First-principles data

gaseous CuCl(NMe3), name: chloro(trimethylamine)copper by G0W0@ωB97X-D3(BJ)//ωB97X-D3(BJ) (remark: not checked against measurements) -> vertical ionization energy from occupied level 13 (counted from the HOMO, degenerate levels as one) 22.3 eV, vertical ionization energy from occupied level 14 (counted from the HOMO, degenerate levels as one) 24.3 eV, vertical ionization energy from occupied level 15 (counted from the HOMO, degenerate levels as one) 30.2 eV
gaseous iPr, name: isopropyl radical by G0W0@ωB97X-D3(BJ)//ωB97X-D3(BJ) (remark: not checked against measurements) -> vertical ionization energy from occupied level 13 (counted from the HOMO, degenerate levels as one) 24.9 eV